First-principles data

| Compound | Symmetry | System | Method | Remark | Result |
|---|---|---|---|---|---|
| CaTiP2O8 | C2/m | As substituting for P, 1 in 6 | Hartree-Fock | - | computed largest gap near EF 13.62 eV; computed gap between the highest occupied and lowest unoccupied levels 13.62 eV |
| PtAuGa₂ | - | (110) slab, ~9 Å thick, indexed on the ordered crystal's axes, outermost Ga replaced by Zn | PBEsol | doubtful | DOS near EF (about ±0.2 eV) 0.266 states/eV per atom |
| ThCrS₃(0 0 1) | Pnma | slab thickness = 8.8 Å | PBEsol | not the ground state | DOS near EF (about ±0.2 eV) 0.333 states/eV per atom; spin polarization around the Fermi energy -3.62 %; highest spin magnetic moment among all atomic sites 2.992 μ_B |
| ordered In₀.₂₅Ga₀.₇₅P₀.₅As₀.₅ | Cm | - | MACE-MPA-0+D3(BJ) (machine-learned potential) | - | mixing energy relative to In₂PAs and Ga₂PAs in the Pmc21 structure 26.73 meV atom⁻¹ |
| Li2SrSiO4 | I-42m | neutral Li vacancy, 32-atom cell | PBEsol | - | net μ_spin per cell 0.987 μ_B; highest spin magnetic moment among all atomic sites 0.090 μ_B |
| Ti₃TaIn₂ | P4/mmm | - | HSE06 | - | DOS near EF (about ±0.2 eV) 0.349 states/eV per atom |
| Y₂Co₃Al | R-3m | - | PBEsol | - | DOS near EF (about ±0.4 eV) 1.144 states/eV per atom |
| Sr₄Mg₄Ga₃Sn | Pm | - | SCAN+rVV10 | doubtful: it includes the strain energy of another functional's geometry | formation energy per atom -0.43 eV atom⁻¹ |
| Co2Pt2Cu | Imm2 | (010) surface, 7.2 Å film | GAM | - | DOS near EF (about ±0.2 eV) 1.090 states/eV per atom; spin polarization around the Fermi energy -70.84 %; highest spin magnetic moment among all atomic sites 2.072 μ_B |
| ordered Mg₀.₄Cd₀.₂Zn₀.₄Se(11-20) | R3m | slab thickness = 4.1 Å | r2SCAN | - | computed VBM–CBM gap 2.80 eV |
| V₄MnAl(1 1 0) | P4/mmm | slab thickness = 4.2 Å | r2SCAN+rVV10 | - | work function 4.65 eV |
| SrCaMgP2 | Cmc21 | (110) surface, 8.2 Å film | r2SCAN | - | surface energy γ 1.13 J/m² |